DFT results

crystal & space group & case & theory & result \\
\hline
NaScP2S6 & No. 43 & T/K = 300 & r²SCAN & median heat-carrier speed in the most thermally conductive direction 1.8 km/s; median lifetime of phonons carrying heat along the best-conducting direction 7.2 ps \\
Se2S & No. 5 & T/K = 300 & r²SCAN+rVV10 & median vg of heat-carrying phonons along the direction of lowest κ 1.0 km/s; median relaxation time τ of the heat carriers in the most thermally resistive direction 4.6 ps \\